First-principles data

compound & symmetry & method & result \\
\hline
Cm$_{2}$Sn$_{2}$O$_{7}$ & Fd-3m, #227 & DFT (r2SCAN) & V$_{zz}$ at the Sn nucleus 7.00 ×10²¹ V/m²; Sn quadrupolar asymmetry parameter η$_{Q}$ 0.00 \\
BaLaPdSr$_{2}$ & P4/mmm, #123 & DFT (r2SCAN) & V$_{zz}$ at the Ba nucleus 1.69 ×10²¹ V/m²; Ba quadrupolar asymmetry parameter η$_{Q}$ 0.00; absolute value of the nuclear quadrupole coupling constant of barium 9.67 MHz; highest NQR transition frequency for Ba 4.84 MHz; V$_{zz}$ at the Sr nucleus -9.45 ×10²¹ V/m²; Sr quadrupolar asymmetry parameter η$_{Q}$ 0.15 \\
AgBr$_{5}$MnNa$_{2}$ & Cmc2$_{1}$, #36 & r²SCAN+U+rVV10 & V$_{zz}$ at the Ag nucleus 3.01 ×10²¹ V/m²; Ag quadrupolar asymmetry parameter η$_{Q}$ 0.92; V$_{zz}$ at the Mn nucleus 2.20 ×10²¹ V/m²; Mn quadrupolar asymmetry parameter η$_{Q}$ 0.19; absolute value of the nuclear quadrupole coupling constant of manganese 17.5 MHz; highest NQR transition frequency for Mn 5.22 MHz \\
CsNdSe$_{3}$Zn & Cmcm, #63 & r²SCAN+rVV10 & V$_{zz}$ at the Cs nucleus 4.02 ×10²¹ V/m²; Cs quadrupolar asymmetry parameter η$_{Q}$ 0.68; absolute value of the nuclear quadrupole coupling constant of cesium 0.334 MHz; highest NQR transition frequency for Cs 0.068 MHz; V$_{zz}$ at the Zn nucleus -4.22 ×10²¹ V/m²; Zn quadrupolar asymmetry parameter η$_{Q}$ 0.20 \\
Ge$_{3}$SSe$_{2}$Y$_{6}$ & C2/m, #12 & DFT (r2SCAN) & V$_{zz}$ at the Se nucleus -3.04 ×10²¹ V/m²; Se quadrupolar asymmetry parameter η$_{Q}$ 0.18; V$_{zz}$ at the S nucleus -1.35 ×10²¹ V/m²; S quadrupolar asymmetry parameter η$_{Q}$ 0.38; absolute value of the nuclear quadrupole coupling constant of sulfur 2.26 MHz; highest NQR transition frequency for S 1.16 MHz \\
LaAgSi & P63mc & DFT (r2SCAN) & V$_{zz}$ at the La nucleus -1.51 ×10²¹ V/m²; La quadrupolar asymmetry parameter η$_{Q}$ 0.00; absolute value of the nuclear quadrupole coupling constant of lanthanum 7.54 MHz; highest NQR transition frequency for La 1.61 MHz; V$_{zz}$ at the Ag nucleus 20.2 ×10²¹ V/m²; Ag quadrupolar asymmetry parameter η$_{Q}$ 0.00 \\
Ti8C4O3N & R-3m & DFT (r2SCAN) & V$_{zz}$ at the O nucleus -0.40 ×10²¹ V/m²; O quadrupolar asymmetry parameter η$_{Q}$ 0.90; absolute value of the nuclear quadrupole coupling constant of oxygen 0.245 MHz; highest NQR transition frequency for O 0.066 MHz; V$_{zz}$ at the N nucleus -0.36 ×10²¹ V/m²; N quadrupolar asymmetry parameter η$_{Q}$ 0.00 \\
Pd$_{5}$RhSc$_{2}$ & Pbam, #55 & DFT (r2SCAN) & V$_{zz}$ at the Sc nucleus 0.15 ×10²¹ V/m²; Sc quadrupolar asymmetry parameter η$_{Q}$ 0.98; absolute value of the nuclear quadrupole coupling constant of scandium 0.798 MHz; highest NQR transition frequency for Sc 0.154 MHz; V$_{zz}$ at the Rh nucleus -3.98 ×10²¹ V/m²; Rh quadrupolar asymmetry parameter η$_{Q}$ 0.27 \\
Rb$_{4}$S$_{5}$U & I4, #79 & r²SCAN+rVV10 & V$_{zz}$ at the Rb nucleus 3.68 ×10²¹ V/m²; Rb quadrupolar asymmetry parameter η$_{Q}$ 0.78; absolute value of the nuclear quadrupole coupling constant of rubidium 11.9 MHz; highest NQR transition frequency for Rb 6.52 MHz; V$_{zz}$ at the U nucleus 58.3 ×10²¹ V/m²; U quadrupolar asymmetry parameter η$_{Q}$ 0.00 \\
Mg$_{2}$Pd$_{3}$Pt$_{4}$ & C2/m, #12 & DFT (r2SCAN) & V$_{zz}$ at the Mg nucleus -0.44 ×10²¹ V/m²; Mg quadrupolar asymmetry parameter η$_{Q}$ 0.24; absolute value of the nuclear quadrupole coupling constant of magnesium 2.10 MHz; highest NQR transition frequency for Mg 0.623 MHz \\
MgPd$_{3}$Sr$_{2}$Zn$_{4}$ & P-4m2, #115 & DFT (r2SCAN) & V$_{zz}$ at the Sr nucleus 2.53 ×10²¹ V/m²; Sr quadrupolar asymmetry parameter η$_{Q}$ 0.21; absolute value of the nuclear quadrupole coupling constant of strontium 18.6 MHz; highest NQR transition frequency for Sr 3.09 MHz; V$_{zz}$ at the Mg nucleus 0.23 ×10²¹ V/m²; Mg quadrupolar asymmetry parameter η$_{Q}$ 0.00 \\
YAu2Ga2 & I4/mmm & DFT (r2SCAN) & V$_{zz}$ at the Y nucleus 7.51 ×10²¹ V/m²; Y quadrupolar asymmetry parameter η$_{Q}$ 0.00; V$_{zz}$ at the Ga nucleus -3.72 ×10²¹ V/m²; Ga quadrupolar asymmetry parameter η$_{Q}$ 0.00; absolute value of the nuclear quadrupole coupling constant of gallium 15.4 MHz; highest NQR transition frequency for Ga 7.69 MHz \\
Al$_{3}$RuY & Pm-3m, #221 & DFT (r2SCAN) & V$_{zz}$ at the Y nucleus 9.19 ×10²¹ V/m²; Y quadrupolar asymmetry parameter η$_{Q}$ 0.00; V$_{zz}$ at the Ru nucleus 2.66 ×10²¹ V/m²; Ru quadrupolar asymmetry parameter η$_{Q}$ 0.00; absolute value of the nuclear quadrupole coupling constant of ruthenium 29.6 MHz; highest NQR transition frequency for Ru 8.88 MHz \\
Br$_{5}$OTe$_{7}$W & Pcca, #54 & r²SCAN+rVV10 & V$_{zz}$ at the W nucleus -16.2 ×10²¹ V/m²; W quadrupolar asymmetry parameter η$_{Q}$ 0.33; V$_{zz}$ at the O nucleus 0.72 ×10²¹ V/m²; O quadrupolar asymmetry parameter η$_{Q}$ 0.80; absolute value of the nuclear quadrupole coupling constant of oxygen 0.444 MHz; highest NQR transition frequency for O 0.121 MHz \\
RbFe(SeO4)2 & P321 & r²SCAN+U & V$_{zz}$ at the Rb nucleus 3.32 ×10²¹ V/m²; Rb quadrupolar asymmetry parameter η$_{Q}$ 0.00; absolute value of the nuclear quadrupole coupling constant of rubidium 10.7 MHz; highest NQR transition frequency for Rb 5.35 MHz; V$_{zz}$ at the Fe nucleus -3.05 ×10²¹ V/m²; Fe quadrupolar asymmetry parameter η$_{Q}$ 0.00 \\
CInNSc$_{3}$ & P-3m1, #164 & DFT (r2SCAN) & V$_{zz}$ at the In nucleus -28.8 ×10²¹ V/m²; In quadrupolar asymmetry parameter η$_{Q}$ 0.00; absolute value of the nuclear quadrupole coupling constant of indium 538 MHz; highest NQR transition frequency for In 89.7 MHz; V$_{zz}$ at the C nucleus -0.04 ×10²¹ V/m²; C quadrupolar asymmetry parameter η$_{Q}$ 0.00 \\
Ba$_{2}$CuRh & P6$_{3}$/mmc, #194 & r²SCAN+rVV10 & V$_{zz}$ at the Cu nucleus 5.48 ×10²¹ V/m²; Cu quadrupolar asymmetry parameter η$_{Q}$ 0.00; absolute value of the nuclear quadrupole coupling constant of copper 29.1 MHz; highest NQR transition frequency for Cu 14.6 MHz \\
Au$_{5}$Pd$_{2}$Zn$_{5}$ & C2/m, #12 & DFT (r2SCAN) & V$_{zz}$ at the Pd nucleus 3.68 ×10²¹ V/m²; Pd quadrupolar asymmetry parameter η$_{Q}$ 0.08; absolute value of the nuclear quadrupole coupling constant of palladium 58.7 MHz; highest NQR transition frequency for Pd 17.6 MHz \\
AgCs$_{2}$NbS$_{4}$ & Fddd, #70 & r²SCAN+rVV10 & V$_{zz}$ at the Nb nucleus -1.21 ×10²¹ V/m²; Nb quadrupolar asymmetry parameter η$_{Q}$ 0.21; absolute value of the nuclear quadrupole coupling constant of niobium 9.37 MHz; highest NQR transition frequency for Nb 1.56 MHz; V$_{zz}$ at the S nucleus 4.45 ×10²¹ V/m²; S quadrupolar asymmetry parameter η$_{Q}$ 0.39 \\
LaY2Te4 & Cmcm & r²SCAN+rVV10 & V$_{zz}$ at the La nucleus 11.6 ×10²¹ V/m²; La quadrupolar asymmetry parameter η$_{Q}$ 0.87; absolute value of the nuclear quadrupole coupling constant of lanthanum 57.6 MHz; highest NQR transition frequency for La 11.3 MHz; V$_{zz}$ at the Y nucleus -1.13 ×10²¹ V/m²; Y quadrupolar asymmetry parameter η$_{Q}$ 0.15 \\
ILa$_{2}$Zn$_{2}$ & R-3m, #166 & r²SCAN+rVV10 & V$_{zz}$ at the La nucleus 0.16 ×10²¹ V/m²; La quadrupolar asymmetry parameter η$_{Q}$ 0.00; absolute value of the nuclear quadrupole coupling constant of lanthanum 0.801 MHz; highest NQR transition frequency for La 0.172 MHz; V$_{zz}$ at the Zn nucleus 6.43 ×10²¹ V/m²; Zn quadrupolar asymmetry parameter η$_{Q}$ 0.00 \\
Ba$_{4}$CuRh & P2/m, #10 & r²SCAN+rVV10 & V$_{zz}$ at the Rh nucleus -2.56 ×10²¹ V/m²; Rh quadrupolar asymmetry parameter η$_{Q}$ 0.98; V$_{zz}$ at the Cu nucleus -1.87 ×10²¹ V/m²; Cu quadrupolar asymmetry parameter η$_{Q}$ 0.70; absolute value of the nuclear quadrupole coupling constant of copper 9.96 MHz; highest NQR transition frequency for Cu 5.37 MHz \\
BaP$_{6}$Pt$_{4}$ & C2/c, #15 & DFT (r2SCAN) & V$_{zz}$ at the Ba nucleus -4.81 ×10²¹ V/m²; Ba quadrupolar asymmetry parameter η$_{Q}$ 0.41; absolute value of the nuclear quadrupole coupling constant of barium 27.4 MHz; highest NQR transition frequency for Ba 14.1 MHz \\
Au$_{2}$Rh$_{2}$Zn$_{3}$ & R-3m, #166 & DFT (r2SCAN) & V$_{zz}$ at the Rh nucleus -1.20 ×10²¹ V/m²; Rh quadrupolar asymmetry parameter η$_{Q}$ 0.00 \\